Computed values

1. Ag2SbAsSe4 in Imma: r²SCAN centroid of the occupied As 4s PDOS (EF = 0) -10.88 eV, number of electrons in occupied 4p states per As atom 2.7, number of electrons in occupied 4p states per Se atom 4.5, centroid of the occupied Se 4p PDOS (EF = 0) -3.53 eV
2. Ag3AsS4 in P-43n: r²SCAN highest ν_NQR(S) 16.6 MHz
3. monoclinic BrNd3S8Si2 in C2/c, #15: r²SCAN C46 -0.4 GPa
4. hexagonal CuHf4InN2 in P-6m2, #187: r²SCAN plasma energy 3.43 eV, root-mean-square Fermi velocity 4.35 ×10⁵ m/s, ρλ 19.8 ×10⁻¹⁶ Ω m², minimum plasma frequency 2.21 eV, max. plasma freq. 3.90 eV, figure of merit ρλ along the optimal transport axis 15.4 ×10⁻¹⁶ Ω m²
5. Ca2Nb2O7 in Cmc21: r²SCAN C44 20.0 GPa, C55 88.7 GPa, C66 68.1 GPa
6. tetragonal In12Mg3Sn in P4/mmm, #123: r²SCAN ρλ along the worst axis 13.7 ×10⁻¹⁶ Ω m²
7. CaCuGa2 in Cmcm: r²SCAN heat of formation -0.43 eV/atom
8. Tl2AgPdCl6 in I4/m: r2SCAN+rVV10 density of states at the Fermi energy including spin-orbit interaction 0.21 per eV per atom
9. K6PbI8 in Fm-3m: r2SCAN+rVV10 E(VB) − E(VB−1) 0.42 eV
10. monoclinic KMnS2 in C2/c, #15: r2SCAN shifted to the HSE06 gap long-wavelength limit of the optical refractive index n∞ 2.21, high-frequency dielectric constant 4.88, 589 nm refractive index 1.99, optical birefringence (λ → ∞) 0.539, birefringence at 589 nm 0.723, photon energy at which the direct absorption coefficient reaches 1 μm⁻¹ 1.56 eV
11. monoclinic Ga5In6Sn in C2/m, #12: r²SCAN ρλ along the worst axis 12.4 ×10⁻¹⁶ Ω m²
12. trigonal Mn8Ta3Ti in P3m1, #156: r²SCAN Ti-site Vzz -1.37 ×10²¹ V/m², ηQ(Ti) 0.48, size of the Ti NMR quadrupolar coupling CQ 8.16 MHz, highest ν_NQR(Ti) 1.71 MHz
13. PdPt2In4 in R-3m: r²SCAN calculated VBM–CBM gap 0.00 eV
14. hexagonal Hf3NiPt2Zn3 in P-62m, #189: r²SCAN ρλ along the worst axis 22.6 ×10⁻¹⁶ Ω m²
15. cubic Cu3Fe4MgO12 in Im-3, #204: r2SCAN+U abs. cross section per particle volume (small sphere in water, 400–700 nm) 15 μm²/μm³, abs. cross section per particle volume (small sphere in water, 700–1350 nm) 8.4 μm²/μm³
16. monoclinic Co2La3Mg2 in C2/m, #12: r²SCAN volume per atom 27.1 Å³/atom
17. hexagonal BaLaZn4 in P6/mmm, #191: r²SCAN L* value 81, a* 3, b* 8, CIELAB chroma C* 8
18. AgInTe2 in P-4m2: r2SCAN+rVV10 ⟨V_Bader⟩(Ag) 25.3 Å3, ⟨V_Bader⟩(In) 24.9 Å3, ⟨V_Bader⟩(Te) 41.7 Å3
19. trigonal CoFeO6Sb in P-31c, #163: r2SCAN+U Co–O nearest-neighbor distance 1.87 Å, Sb–O nearest-neighbor distance 1.98 Å, Fe–O nearest-neighbor distance 2.05 Å
20. monoclinic F7K3Mo in Cm, #8: r2SCAN+U Mo-site Vzz 8.23 ×10²¹ V/m², ηQ(Mo) 0.29, size of the Mo NMR quadrupolar coupling CQ 4.38 MHz, highest ν_NQR(Mo) 1.29 MHz
21. RbMnCl3·2H2O in P-1: r2SCAN+U Rb-site Vzz 2.75 ×10²¹ V/m², ηQ(Rb) 0.58, size of the Rb NMR quadrupolar coupling CQ 8.89 MHz, highest ν_NQR(Rb) 4.69 MHz, Mn-site Vzz -2.03 ×10²¹ V/m², ηQ(Mn) 0.15
22. rhombohedral Ba3Pd7Sn2 in R-3m, #166: r²SCAN Ba 5d PDOS at EF (states/eV/Ba atom) 0.33, Pd 4d PDOS at EF (states/eV/Pd atom) 0.20, Sn 5s PDOS at EF (states/eV/Sn atom) 0.075, Sn 5p PDOS at EF (states/eV/Sn atom) 0.44
23. monoclinic La8RhSb2 in C2/m, #12: r²SCAN La–Rh nearest-neighbor distance 2.88 Å, La–Sb nearest-neighbor distance 3.29 Å
24. Li2RhGa in F-43m: r²SCAN interband ε2 at 3 eV 7.2, interband ε2 at 5 eV 2.6